[HSE06 hybrid DFT] A-lanthana, yttrium–yttrium complex (Y_La–Y_La), charge -1, spin 1/2, about C1 symmetry, nucleus: La with 7 O at 2.31 to 2.77 Å, 6.65 Å from the atom with the most spin (remark: the defect's images may have set the spin's place; the isotropic part lacks core polarization): smallest-magnitude principal value of the ¹³⁹La hyperfine tensor = 14.5 MHz, principal ¹³⁹La hyperfine coupling of second-largest magnitude = 15.1 MHz, largest-magnitude principal value of the HFC tensor A(¹³⁹La) = 15.6 MHz